Calculated properties

Mn₂ZrTiO₆ in No. 146 (+1.2% biaxial strain parallel to (0001)) was studied in HSE06 (remark: not the ground state), where its theoretical band gap equals 2.35 eV.

Li₂FeO₃ in No. 36 was studied in vdW-DF2, where its theoretical band gap equals 0.39 eV.

Ga8P3As5 in P2 (-2.25% uniaxial strain along [100]) was studied in MS2, where its theoretical band gap equals 1.34 eV.

Pd₂NiPtGe₄ in No. 6 (-0.8% biaxial strain parallel to (001)) was studied in PBEsol, where its theoretical band gap equals 0.00 eV.

Within LAK, RuRh₂Co₃ in No. 156 is found to have a theoretical band gap of 0.00 eV.

Al₄NPAs₂ in No. 8 ((001) in-plane biaxial strain of +3%, no out-of-plane cell relaxation) was studied in r²SCAN, where its theoretical band gap equals 0.19 eV.

Fe₄Co in No. 69 (+6.75% [100]/[010] shear strain) was studied in PBEsol, where its theoretical band gap equals 0.00 eV.

Within PBE0@PBE, Mg₃SSe₂ in No. 156 (-1% uniaxial strain parallel to [112̄0]) is found to have a theoretical band gap of 4.17 eV.

Within HSE06@PBE, PbZnS₂ in No. 160 is found to have a theoretical band gap of 1.13 eV.

Within rev-vdW-DF2, AuSn2 in Fm-3m is found to have a theoretical band gap of 0.00 eV. In experiments on AuSn2 (Pbca), the band gap is 0 eV (a metal, no gap).

In₂Fe₂CSe in No. 99 ((001) in-plane biaxial strain of +1.6%, no out-of-plane cell relaxation) was studied in LDA, where its theoretical band gap equals 0.00 eV.

InBP2 in P-4m2 (+1% biaxial strain in the (001) plane) was studied in HSE06, where its theoretical band gap equals 1.02 eV.